Computed values

formula & symmetry & system & functional & remark & solute relaxation volume [Å³ per solute atom] \\
\hline
V$_{5}$Si$_{3}$ & #193 & Te as a dilute alloying solute & r2SCAN meta-GGA & it replaces Si & 8.9 \\